[HISS] K₂FeSe₂ (Ibam) (remark: doubtful: it relaxed to a cell whose proportions differ from the given one's by over 8%): maximum local spin moment = 3.658 μB
[LDA] VAsSiO (Pmma) (remark: doubtful: it includes the strain energy of another functional's geometry): ΔEf = -0.86 eV/atom
[RS-DDH] Mg2PN3 (Cmc21), +2.4% uniaxial strain along [010], other dimensions held: calculated min. direct gap = 6.338 eV
[PBEsol] In8Sn3 (C2/m): atomic volume = 25.5 A^3/atom
[N12] Zr₃AlC (Pm3̄m): density of electronic states g(E) within roughly 0.2 eV on either side of the Fermi level = 0.420 states/eV per atom
[MACE-MPA-0 (machine-learned potential)] TaW₅Cr (Fmm2): atomic volume = 15.8 A^3/atom
[PBEsol+SOC] ZrWCoSi₂ (I4̄m2), (001) in-plane biaxial strain of +3%: net spin moment = 0.16 μB/atom
[LDA] PbGe₉ (I4̄m2), +1% biaxial (100) strain at constant perpendicular cell length: density of electronic states g(E) within roughly 0.2 eV on either side of the Fermi level = 0.097 states/eV per atom
[r2SCAN-L] CsK2InBr4 (I4/mmm), at 4 GPa: mh* (harmonic average over directions) = 0.361 m0
[MACE-MPA-0 (machine-learned potential)] RuNi₂Al₃ (P3̄m1): atomic volume = 12.7 A^3/atom
[PBEsol] ZrRuCoAl (F4̄3m): elastic tensor component C44 = 94.61 GPa, Poisson's ratio from the Hill-averaged bulk and shear moduli = 0.285, longitudinal sound velocity vl (polycrystalline) = 6.356 km s⁻¹, polycrystalline shear wave velocity = 3.486 km s⁻¹, Debye temperature from elastic constants = 476.6 K
[r2SCAN] Nb₄W₂AgCu (R3̄m): bulk modulus = 200 GPa
[r2SCAN] La₂NiHgO₆ (R3̄): density ρ = 8.035 g/cm³, mean nearest-neighbor separation = 2.032 angstrom, lattice parameter a = 5.855 angstrom, c = 13.22 angstrom, average of the 6 shortest interatomic distances from the Hg site = 2.303 angstrom
[r2SCAN] Zr₃TiSe₄ (Fdd2), (100) in-plane biaxial strain of -2.4%: lattice parameter a = 12.48 angstrom, lattice parameter b = 14.20 angstrom, c = 6.851 angstrom, density ρ = 6.974 g/cm³, mean nearest-neighbor separation = 2.668 angstrom, minimum distance from Se to its nearest neighbors = 2.643 angstrom
[r2SCAN] ScBi₃Ru₂O₉ (C2/m), at 10 GPa: density of electronic states g(E) within roughly 0.4 eV on either side of the Fermi level = 0.269 states/eV per atom, degree of spin polarisation around EF = -71.08 %, maximum local spin moment = 0.736 μB
[HSE06] CaMg₅As₄ (P3̄m1): calculated bandgap = 1.65 eV